Calculated properties

| Crystal | Case | Theory | Remark | Infrared band strength per cell for out-of-plane polarisation [km/mol] |
|---|---|---|---|---|
| α-cristobalite SiO2(101) surface with 4.9 single silanol groups per nm² | band of the Hf-Cl stretch of Cl bonded to Hf (one mode per cell) at the reacting site after the step Hf-O-H* + HfCl4 → Hf-O-HfCl3* + HCl (earlier: HfCl4 binds at O-H and loses Cl as HCl, then H2O replaces the grafted group's Cl with OH, releasing HCl (three times)), slab model with a cell area of 1.6 nm² | GGA-PBEsol | not checked against measurements; the product may have lower forms; less sure, as it couples to atoms that were held | 0.4 |
| bare Si(001)-2×1 | band of the rock of SiH2 bonded to C and Si (mixed with the motion of the slab's own bonds; one mode per cell) at the reacting site after the step SiH3CH3(g) → SiH2CH3* + H* (at the two atoms of one dimer (bare Si and bare Si)), slab model with a cell area of 2.4 nm² | r2SCAN+rVV10 | not checked against measurements; this method's intensities are noisy on Si and Ge, and weak ones by twofold or more; the product may have lower forms | 0.2 |